aqueous Y-O scission with F⁻ as the etching species (YCl<sub>2</sub>(H<sub>2</sub>O)-OY(OH)<sub>2</sub>(H<sub>2</sub>O) cluster for Y<sub>2</sub>O<sub>3</sub>), 3 further explicit waters, etchant at 1 mol/L, a path on which the metal first binds the new group by ωB97M-V/SMD//B3LYP-D4 (remark: this method missed its lab check; the change with temperature is unreliable; the metal has fewer neighbors than in many solids, so may react far more easily than its film; the metal may hold too few waters; ωB97M-V's barriers on metals are below measured ones; forms with a further bridge, which can be much lower, were left out) -> free energy of activation ΔG<sub>act</sub> (80 °C, max. rise from reactants or any prior minimum) 53.8 kJ mol⁻¹, log10 of the per-bond transition state theory rate in s⁻¹ at 80 °C in 1 M etchant 4.9
amorphous InGaZnO<sub>4</sub> with a low mass density of 5.24 g cm⁻³, O atom (bonded to 3 Ga; 2.84 Å from the defect) at interstitial H (charge -1; as H on metal; nearest metals Ga at 1.6 Å, Zn at 1.7 Å, In at 3.3 Å, Ga at 3.4 Å and In at 3.4 Å) by LAK on r²SCAN geometries (remark: such values missed their lab check; a learned potential made the glass; usually not the lowest form at this charge) -> C_Q(¹⁷O) 4.90 MHz
monoclinic hafnium dioxide, substitutional tin impurity at the hafnium site adjacent to a substitutional tin impurity at the hafnium site (Sn<sub>Hf</sub>–Sn<sub>Hf</sub>), charge 0 by r2SCAN -> Bader charge of one Hf atom 3.2 Å from the defect center 2.65 e, q<sub>Bader</sub>(O) averaged over 2 atoms 3.2 Å from the defect center -1.32 e, Bader charge of one O atom 3.7 Å from the defect center -1.33 e, Bader charge of one O atom 3.8 Å from the defect center -1.34 e, Bader charge of one Hf atom 4.2 Å from the defect center 2.65 e, Bader charge of one Hf atom 4.4 Å from the defect center 2.65 e
sublimation of 2 mol of solid HfCl<sub>4</sub> to 1 mol of gaseous Hf<sub>2</sub>Cl<sub>8</sub>, chain structure, space group P2/c, 2 formula units per primitive cell by PBE0-D4//rev-vdW-DF2 (remark: the same calculation in rev-vdW-DF2 missed its lab check on differences between like compounds) -> sublimation energy at 0 K without ZPE 151.2 kJ mol⁻¹, subl. enthalpy (298 K) 146.3 kJ mol⁻¹